DFT results

Formula, Space group, Functional, Result, experiment
MgY3O, Pmmm, r2SCAN, density 4.373 g/cm³; mean distance to the nearest neighbour 2.613 Å; lattice constant a 3.578 Å; lattice constant b 4.709 Å; lattice constant c 6.918 Å; mean distance from the Y site to its 2 nearest neighbours 2.418 Å, -
GaScInN3 (gallium scandium indium nitride), "P2/m, #10", HSE06, density 6.762 g/cm³; mean distance to the nearest neighbour 2.190 Å; lattice constant a 5.474 Å; lattice constant b 3.153 Å; lattice constant c 7.726 Å; β of the conventional cell 90.27 °, -
intermetallic AgGa3, "P4/mmm, #123", r2SCAN, density 7.452 g/cm³; mean distance to the nearest neighbour 2.914 Å; lattice constant a 4.121 Å; lattice constant c 4.160 Å; mean distance from the Ag site to its 12 nearest neighbours 2.923 Å, -
ordered HfS0.5Se1.5, "P-1, #2", r2SCAN+rVV10, density 6.870 g/cm³; mean distance to the nearest neighbour 2.601 Å; lattice constant a 6.674 Å; lattice constant b 7.443 Å; lattice constant c 7.443 Å; mean distance from the Hf site to its 6 nearest neighbours 2.637 Å, -
CsLi2VO4, I-42m, r2SCAN, density 3.692 g/cm³; mean distance to the nearest neighbour 1.979 Å; lattice constant a 5.563 Å; lattice constant c 7.607 Å; mean distance from the Cs site to its 4 nearest neighbours 2.781 Å, -
Ta2Nb2Fe, I4/mmm, r2SCAN, density 12.13 g/cm³; mean distance to the nearest neighbour 2.741 Å; mean distance from Fe to its 8 nearest neighbours 2.711 Å, -
InGaMgO4 (indium gallium magnesium oxide), "Imma, #74", r2SCAN, density 5.593 g/cm³; mean distance to the nearest neighbour 2.021 Å; lattice constant a 6.042 Å; lattice constant b 6.195 Å; lattice constant c 8.657 Å; mean distance from the Mg site to its 4 nearest neighbours 2.011 Å, -
Ba2LaBiO6 (barium lanthanum bismuth oxide), "Fm-3m, #225", r2SCAN, density 6.900 g/cm³; mean distance to the nearest neighbour 2.325 Å; lattice constant a 8.844 Å; mean distance from the La site to its 6 nearest neighbours 2.326 Å, -
MgCd2PClI2, "Pm, #6", r2SCAN, density 4.020 g/cm³; mean distance to the nearest neighbour 2.581 Å; lattice constant a 7.343 Å; lattice constant b 4.339 Å; lattice constant c 7.383 Å; β of the conventional cell 90.98 °, -
intermetallic Nb4Ti2Mo3, "P-3m1, #164", r2SCAN, density 8.318 g/cm³; mean distance to the nearest neighbour 2.720 Å; lattice constant a 4.591 Å; lattice constant c 8.260 Å; mean distance from the Ti site to its 8 nearest neighbours 2.797 Å, -
In7N2P5, "R3m, #160", r2SCAN, density 5.163 g/cm³; mean distance to the nearest neighbour 2.395 Å; lattice constant a 3.998 Å; lattice constant c 68.76 Å; mean distance from the In site to its first shell of neighbours 2.450 Å, -
Li3As (lithium arsenide), "P63/mmc, #194", PBEsol, density 2.533 g/cm³; mean distance to the nearest neighbour 2.527 Å; lattice constant a 4.330 Å; lattice constant c 7.730 Å; mean distance from As to its 11 nearest neighbours 2.684 Å, "density = 2.42 g/cm³ (hexagonal, calculated from crystal structure), a = 4.39, c = 7.81 Å (Na3As type)"
intermetallic ZnYGaSn, "Pmmm, #47", r2SCAN, density 6.825 g/cm³; mean distance to the nearest neighbour 3.049 Å; lattice constant a 4.298 Å; lattice constant b 4.325 Å; lattice constant c 4.486 Å; mean distance from the Zn site to its 12 nearest neighbours 3.090 Å, -
intermetallic TiAl4, "I4/m, #87", r2SCAN, density 3.260 g/cm³; mean distance to the nearest neighbour 2.740 Å; lattice constant a 6.450 Å; lattice constant c 3.815 Å; mean distance from the Ti site to its 12 nearest neighbours 2.811 Å, -
LiYS2 (lithium yttrium sulfide), "R3m, #160", r2SCAN, density 3.105 g/cm³; mean distance to the nearest neighbour 2.693 Å; lattice constant a 3.877 Å; lattice constant c 19.71 Å; mean distance from the Li site to its 6 nearest neighbours 2.833 Å, -
NbHfB2 (niobium hafnium boride), "Amm2, #38", r2SCAN, density 10.03 g/cm³; mean distance to the nearest neighbour 2.160 Å; lattice constant a 3.172 Å; lattice constant b 3.388 Å; lattice constant c 9.027 Å; mean distance from the Hf site to its 7 nearest neighbours 2.514 Å, -